Simulation summary

compound; symmetry; case; method; remark; formation energy E_f [eV]
Ge2STe; Cc, monoclinic; neutral tellurium vacancy defect, 32-atom cell, chemical potentials of the pure elements; r2SCAN meta-GGA; doubtful: it includes the strain energy of another functional's geometry; 1.39
Al2TeSe4; I4/m; neutral Se-on-Te antisite, 28-atom cell, from the pure elements; PBEsol+D3(BJ); doubtful: it includes the strain energy of another functional's geometry; 0.46
SrAg2S2 (strontium silver sulfide); I4_1/amd, tetragonal; neutral strontium vacancy defect, 30-atom cell, chemical potentials of the pure elements; rVV10; doubtful: it includes the strain energy of another functional's geometry; 6.63
NaGaGeO4; I-4, tetragonal; neutral fluorine interstitial defect, 35-atom cell, chemical potentials of the pure elements; r2SCAN meta-GGA; -; -0.25
CdZn3Sn2O8 (cadmium zinc tin oxide); R-3m, rhombohedral; neutral cadmium-on-tin antisite defect, 28-atom cell, chemical potentials of the pure elements; r2SCAN+D3(BJ); -; 4.37
Ti3Ta3Si4 (titanium tantalum silicide); C2, monoclinic; neutral titanium-on-tantalum antisite defect (6-fold site), 30-atom cell, chemical potentials of the pure elements; r2SCAN+rVV10; -; -0.27
MgSc2InN (magnesium scandium indium nitride); P4/mmm, tetragonal; neutral indium-on-scandium antisite defect, 30-atom cell, chemical potentials of the pure elements; r2SCAN+D3(BJ)-ATM; -; 3.04
HfZrCSb; P-3m1, trigonal; neutral carbon self-interstitial, 32-atom cell, chemical potentials of the pure elements; vdW-DF-cx; doubtful: it includes the strain energy of another functional's geometry; 2.15
Ga4PAs3; Pm, monoclinic; neutral arsenic-on-phosphorus antisite defect (site 2 of 2), 32-atom cell, chemical potentials of the pure elements; HSE06 hybrid DFT; doubtful: it includes the strain energy of another functional's geometry; 0.11
In5GaP4Sb2; Cm, monoclinic; neutral antimony-on-indium antisite defect (site 3 of 5), 36-atom cell, chemical potentials of the pure elements; GAM; doubtful: it includes the strain energy of another functional's geometry; 1.53
MgRh3B (magnesium rhodium boride); Amm2, orthorhombic; neutral boron self-interstitial, 30-atom cell, chemical potentials of the pure elements; HSE06 hybrid DFT; doubtful: it includes the strain energy of another functional's geometry; -0.49
Sr6IrRh; Amm2; neutral C interstitial, 24-atom cell, from the pure elements; HSE06 hybrid DFT; doubtful: it includes the strain energy of another functional's geometry; 0.97
MgCd2SnO4 (magnesium cadmium tin oxide); Amm2, orthorhombic; neutral magnesium self-interstitial, 32-atom cell, chemical potentials of the pure elements; r2SCAN+D3(BJ); doubtful: a label or description may not fit the structure that was computed; -0.44
bismuth(III) sulfide; P-1, triclinic; neutral bismuth vacancy defect (site 3 of 3), sulfur-rich, 30 atoms/cell; DFT (PBEsol); -; 1.83
Sc4GeO8; C2/m; neutral Sc vacancy (4-fold site), 26-atom cell, from the pure elements; DFT-LDA; doubtful: it includes the strain energy of another functional's geometry; 13.45
Au-Bi compound Au2Bi3; P6_3/mmc, hexagonal; neutral hydrogen interstitial defect, gold-rich, 30 atoms/cell; WC; doubtful: it includes the strain energy of another functional's geometry; 0.63
SnSi3C2Ge2; C2, monoclinic; neutral silicon vacancy defect (site 2 of 2), 32-atom cell, chemical potentials of the pure elements; PET-OMat-S (machine-learned potential); -; 2.67
Na2CdSnBr6; R3; neutral Br-on-Na antisite (site 1 of 2), 30-atom cell, from the pure elements; SCAN+rVV10; doubtful: it includes the strain energy of another functional's geometry; 3.66
Zr6BiSb (zirconium bismuth antimonide); Pm-3, cubic; neutral antimony vacancy defect, 32-atom cell, chemical potentials of the pure elements; MACE-MPA-0 (machine-learned potential); -; 4.07
In2GaTeSe2; -; neutral Ga vacancy (next to 1 In and 3 Te) in a sheet, 36-atom cell, from the pure elements; MACE-MPA-0 (machine-learned potential); -; 1.89
La-Ru-Pd compound La2RuPd; Fm-3m, cubic; neutral ruthenium vacancy defect, 32-atom cell, chemical potentials of the pure elements; PET-OMAD-S (machine-learned potential); -; -0.23
HfNiP (hafnium nickel phosphide); Pnma, orthorhombic; neutral phosphorus vacancy defect, 24-atom cell, chemical potentials of the pure elements; PET-OMat-S (machine-learned potential); -; 3.31
MgAuSb (magnesium gold antimonide); I-4m2, tetragonal; neutral gold vacancy defect, -2% biaxial (001) strain, 24-atom supercell, elemental reference states; DFT (PBEsol); -; 0.71
Zr2PdSi2 (zirconium palladium silicide); Immm, orthorhombic; neutral palladium-on-silicon antisite defect, 35-atom cell, chemical potentials of the pure elements; PET-MAD-S 1.6 (machine-learned potential); -; 1.22
Mo2SSe2Te; R3m, rhombohedral; neutral molybdenum-on-tellurium antisite defect, 24-atom cell, chemical potentials of the pure elements; DFT-LDA; doubtful: it includes the strain energy of another functional's geometry; 4.38
Zr4Ni7Ge6 (zirconium nickel germanide); Im-3m, cubic; neutral zirconium vacancy defect, 34-atom cell, chemical potentials of the pure elements; HSE06 hybrid DFT; doubtful: it includes the strain energy of another functional's geometry; 3.00
double perovskite Ca2FeOsO6; P2_1/c, monoclinic; neutral calcium-on-iron antisite defect, 40-atom cell, chemical potentials of the pure elements; r2SCAN+rVV10; -; -2.26
In6AlSb7 (indium aluminum antimonide); R3, rhombohedral; neutral antimony self-interstitial, 42-atom cell, chemical potentials of the pure elements; SOGGA; doubtful: it includes the strain energy of another functional's geometry; 1.97
Hf-Zr-Bi compound HfZr3Bi4; Pmmn, orthorhombic; neutral zirconium vacancy defect (next to 6 Bi, 1 Hf and 3 Zr), 32-atom cell, chemical potentials of the pure elements; BEEF-vdW; doubtful: it includes the strain energy of another functional's geometry; 2.03
La-Ag-Al compound LaAg6Al2; P4/mmm, tetragonal; neutral lanthanum vacancy defect, 36-atom cell, chemical potentials of the pure elements; optB88-vdW; doubtful: it includes the strain energy of another functional's geometry; 4.07
SnGe2Si4; Imm2, orthorhombic; neutral germanium-on-tin antisite defect (next to 2 Ge and 2 Si), 28-atom cell, chemical potentials of the pure elements; r2SCAN meta-GGA; -; -0.34
vanadium diselenide; -; neutral vanadium vacancy defect in a sheet, vanadium-rich, 36 atoms/cell; PET-OMat-S (machine-learned potential); -; 4.08